Calculated properties

formula  symmetry  case  theory  theoretical bandgap [eV]
ZnInTlSiTe4  I222  -  HISS  0.66
RhRbS2  R-3m  at the lattice parameters of KRhS2  r2SCANh  2.02
β-Mo2ZrO8  -  -2.4% axial strain in the [010] direction  B1WC  4.29
AlScN2  P-4m2  biaxial ε∥ = +1%, (001) plane  evGW0@r2SCAN  3.49